Calculated properties

Formula & Space group & System & Method & Remark & Result \\
\hline
tetragonal Al2S3 & - & aluminum-site magnesium (Mg_Al), Wyckoff 8e, x = 0, y = 0.25, z = 0.2 & DD-RSH-CAM & further charges may be stable & charge-state transition level (0/−) referenced to the VBM 0.61 eV; charge-state transition level (0/−) under the CBM 2.46 eV \\
La2Pt3Ge (lanthanum platinum germanide) & Pmm2 & (001) surface plane, Pt termination above La & DFT-r2SCAN & - & mean E_surf 1.34 J m-2; average isotropic surface stress (positive = tensile) 1.5 N/m \\
Cr5Ge3 (chromium germanide) & I4/mcm & (100) surface plane, Cr termination above Ge & DFT-r2SCAN & - & surface energy 1.2 J m-2 \\
monoclinic Cu2SiS3 & - & copper-site nickel (Ni_Cu), under growth conditions most conducive to the defect, on the 4a site at (0, 0.25, 0.5) & r²SCAN with HSE06 band edges & - & formation energy at the VBM for charge state +1 0.29 eV; formation energy at the VBM for charge state 0 1.03 eV; formation energy at the VBM for charge state -1 2.70 eV \\